Calculations on Ti_Ga-Si_Ga in β-Ga2O3 (space group C2/m, No. 12) (defect charge +1, electron spin 1/2, sites Ga (CN 4, ⟨Ga–O⟩ = 1.84 Å) and Ga (CN 6, ⟨Ga–O⟩ = 2.00 Å), point symmetry close to Cs) with DFT-HSE06 yield a net spin magnetization summed over all Ga sites of 0.02 electrons, a net spin magnetization summed over all O sites of 0.08 electrons, a net spin magnetization summed over all Si sites of 0.00 electrons and a net spin magnetization summed over all Ti sites of 0.90 electrons.